| compound | symmetry | system | observed | functional | result |
|---|---|---|---|---|---|
| Cu2BeSnTe4 | I-4 | - | - | the study of doping limits (r2SCAN+rVV10, against HSE06's band edges) | n-type Fermi-level limit below E_C 0.33 eV; Fermi-level limit for hole doping, measured upward from the top of the valence band -0.19 eV |
| hexagonal GeSb4Te7 | P-3m1 | (10-14) surface | - | DFT (r2SCAN) | specific surface energy 0.23 J m-2 |
| 2H-WSe2 | P63/mmc, No. 194 | temperature: 300, carriers: holes, doping: 19 | band gap = 1.2 eV (layer-type) | r2SCAN's bands with HSE06's correction to the gap (with spin-orbit coupling) | theoretical E_gap with SO coupling 1.43 eV |
| La3SnO6 | R-3, No. 148 | Al dopant on a Sn site (Al_{Sn}) | - | the study of a defect (r2SCAN, against HSE06's band edges) | energy of formation of the defect with the Fermi energy at the gap centre, in the growth limit that favours it 0.42 eV |